Simulation summary

- rhombohedral ZnInGaO<sub>4</sub> in R3m, rhombohedral, point defect Er<sub>Zn</sub>: DD-RSH-CAM closest erbium–oxygen distance, charge state +1 2.12 Å, displacement of Er from the lattice site in charge state +1 0.01 Å
- RhBr⁻ formation by electron attachment to gas-phase RhBr<sub>2</sub> with loss of a neutral bromine atom: r²SCAN-D4//ωB97X-D3(BJ) (remark: not checked against measurements) thermodynamic threshold (T = 0 K) 1.27 eV
- tetragonal ZrO<sub>2</sub> in P4<sub>2</sub>/nmc, tetragonal, point defect Pt<sub>i</sub>, with the pure elements as reservoirs: DFT-HSE06 (remark: a lower state may be missing; a hybrid suits this metal reservoir poorly; not checked against measurements) E<sub>form</sub> (E<sub>F</sub> at midgap) 5.03 eV, lowest-formation-energy charge state at midgap 2 e, defect formation energy at the valence band maximum (q = +4) -5.89 eV, defect formation energy at the valence band maximum (q = +2) -0.71 eV, defect formation energy at the valence band maximum (q = 0) 6.35 eV
- nitrogen vacancy located in the (10-10) 180° domain wall of wurtzite-structure GaN, the zigzag inversion boundary IDB*, charge +3, one defect per 99 Å² of wall, wall moving held flat: PBEsol on r²SCAN+rVV10 geometries (remark: not checked against measurements) pristine-wall migration barrier for the same area of wall 3.305 eV
- CH<sub>3</sub>CH(CH<sub>3</sub>)CHC(CH<sub>3</sub>)CH<sub>3</sub>* dissociation to CH<sub>3</sub>C(CH<sub>3</sub>)CHC(CH<sub>3</sub>)CH<sub>3</sub>* + H* at the (0001) surface of ruthenium: r²SCAN+rVV10//rev-vdW-DF2 (remark: the same calculation in rev-vdW-DF2 missed its lab check) activation energy from the adsorbed reactant 0.20 eV, transition-state energy relative to the gas-phase reactant -1.55 eV
- amorphous WO3 with 4.1 OH per nm² (a model of tungsten's native oxide), HfCl4 adsorbed on a full inhibitor layer of bis(dimethylamino)dimethylsilane (bound by SiMe2(NMe2)2 + 2 H* → SiC4H13N* + C2H7N; 2.0 per nm²), 1.46 nm² cell: r²SCAN+rVV10 (remark: one patch of a glass that a learned potential made) shortest adsorbate–surface Hf–O distance (Hf of the adsorbate, O of the surface) 2.05 Å, precursor Hf height relative to the top of the undisturbed layer (highest heavy atom) 0.4 Å, Bader net charge of the adsorbate -0.13 e
- CCHCHCHCO* dissociation to CCHCHCHC* + O* at the (111) surface of nickel: harmonic transition-state theory on r²SCAN+rVV10//rev-vdW-DF2 (remark: the same calculation in rev-vdW-DF2 missed its lab check on barriers) lg(k<sub>fwd</sub>/s⁻¹) at 200 °C 5.1, lg(k<sub>fwd</sub>/s⁻¹) at 300 °C 6.5, lg(k<sub>fwd</sub>/s⁻¹) at 400 °C 7.6, log10(k<sub>rev</sub>/s⁻¹) at 300 °C, per site at unit coverages 1.1
- the midpoint of the slip by 1/2[1-11] on (110) in a random bcc W0.25Mo0.75 alloy, without segregation: PBEsol on r²SCAN geometries (remark: not checked against measurements) generalized stacking fault energy (GSFE) 1585 mJ/m²
- amorphous SiO2 with 4.1 OH per nm², reaction C5H13O2Si* + H2 → C5H14O2Si + H* at a full inhibitor layer of trimethoxy(propyl)silane (bound by Si(nPr)(OMe)3 + H* → SiC5H13O2* + CH4O; 2.8 per nm²), 1.45 nm² cell, gas at 10 Pa: transition-state theory on r²SCAN+rVV10 (remark: this method missed its lab check on layers' densities and losses; one patch of a glass that a learned potential made; the slab has a lower form) log10 k<sub>r</sub> (reverse reaction, k<sub>r</sub> in s⁻¹) at 250 °C 3.3, log10 of the reaction probability at 250 °C -28.3
- amorphous In-Ga-Zn-O (In:Ga:Zn = 3:2:1), O atom (bonded to 3 In; 2.53 Å from the defect) at an O vacancy (charge +2; the missing O was bonded to 4 In; nearest metals In at 2.4 Å, In at 2.6 Å, In at 2.6 Å, In at 2.7 Å and Ga at 3.8 Å): DFT-r2SCAN (remark: such values missed their lab check; a learned potential made the glass) NQCC C_Q for ¹⁷O 6.93 MHz, EFG asymmetry parameter η 0.62
- third TS in the Si-Ge bond-breaking reaction between OH⁻(aq) and the SiGe model cluster SiH(GeH<sub>3</sub>)(OH)-GeH<sub>3</sub>, 3 further explicit waters, etchant at 1 mol/L, associative path; at this point: H transfer: ωB97M-V/SMD//B3LYP-D4 IAO charge on the central Si atom 1.26 e, leaving-germanium IAO charge -0.08 e
- gaseous ScS, name: scandium monosulfide: binary-encounter-Bethe (BEB) theory on Hartree-Fock orbitals with an ωB97M-V threshold (remark: not checked against measurements; Hartree-Fock's electronic state may differ from DFT's) maximum total electron-impact ionization cross section 9.93 Å², electron impact energy at maximum σ<sub>ion</sub> 48 eV